At the WC level, Zr_Nb in Sr2NbO4 (strontium niobium oxide) (space group I4/mmm, #139) (1 in 5) (remark: doubtful: it includes the strain energy of another functional's geometry) shows a substitution energy of -2.12 eV.